Crystal, Space group, Case, Method, Remark, Result
YHfIr2, P4/mmm, "Na substituting for Hf, 1 in 8", r²SCAN, -, density of states within about 0.4 eV of the Fermi level 0.405 states/eV per atom
Cd2Ir2AlSn3, Cm, -, r²SCAN, -, density of states within about 0.4 eV of the Fermi level 0.306 states/eV per atom; energy of mixing from CdIrSn2 and CdIrAl2 in the Cmcm structure -4.049 meV/atom
Cd2HgMg2S4Se, Imm2, -, LDA, -, density of states within about 0.4 eV of the Fermi level 0.192 states/eV per atom
rock-salt NpP, -, "Hf_Np, on 1 of 16 sublattice sites", GGA-PBEsol, -, density of states within about 0.4 eV of the Fermi level 2.768 states/eV per atom; spin polarisation near the Fermi level 83.31 %; net spin moment of the cell 53.19 μB; largest spin moment on one atom 3.137 μB
Ti5V3Al2N6, P3m1, "Hf substituting for Ti (site 3 of 5), 5% Hf", r²SCAN, -, density of states within about 0.4 eV of the Fermi level 0.511 states/eV per atom
Pt5AgSi, P4/mmm, "neutral H_i, supercell of 28 atoms", r²SCAN, -, density of states within about 0.4 eV of the Fermi level 0.640 states/eV per atom
hexagonal close-packed Ti, -, "Pd_Ti, on 1 of 36 sublattice sites", r²SCAN+rVV10, -, density of states within about 0.4 eV of the Fermi level 1.144 states/eV per atom
Zr4RhCo, I422, "neutral B_i, supercell of 24 atoms", HSE, -, density of states within about 0.4 eV of the Fermi level 0.779 states/eV per atom
Ti2Ru3Ni2Al3, P4mm, "neutral V_Ni (next to 8 Al, 4 Ni and 2 Ru), supercell of 40 atoms", HSEsol, -, density of states within about 0.4 eV of the Fermi level 0.257 states/eV per atom
Ba2VS4, P21/m, -, vdW-DF2, -, density of states within about 0.4 eV of the Fermi level 0.394 states/eV per atom; spin polarisation near the Fermi level 93.87 %; largest spin moment on one atom 0.893 μB
VRu2Ga, P42/mmc, -, LDA (VWN), -, density of states within about 0.4 eV of the Fermi level 0.498 states/eV per atom
TaVMn, Imma, -, r²SCAN, "doubtful: the cells may be in different spin or electronic states, so their differences needn't come from the stated change", density of states within about 0.4 eV of the Fermi level 0.910 states/eV per atom
Zr2PdGa, P4/mmm, -, r²SCAN+SOC, -, density of states within about 0.4 eV of the Fermi level 0.734 states/eV per atom
Pd2CoNiSn8, I4/mmm, -, LDA, -, density of states within about 0.4 eV of the Fermi level 0.433 states/eV per atom
NbPt12Al3, P4/mmm, -, HISS, -, density of states within about 0.4 eV of the Fermi level 0.333 states/eV per atom
BaCa2Mg9, R-3m, "Ti_Ca, doped with 25% titanium", r²SCAN, -, density of states within about 0.4 eV of the Fermi level 0.642 states/eV per atom; spin polarisation near the Fermi level 9.72 %; net spin moment of the cell 3.289 μB; largest spin moment on one atom 1.714 μB